compound & space group & system & method & remark & valence band maximum below the vacuum level [eV] \\
\hline
WMo2S5Te & - & neutral S vacancy (site 5 of 5) in a sheet, 27-atom cell & HISS & doubtful & 5.6 \\
ordered Cs$_{0.2}$Rb$_{0.8}$Br (001) surface & Immm, orthorhombic & t$_{film}$ = 12.2 Å & DFT-PBEsol & - & 5.4 \\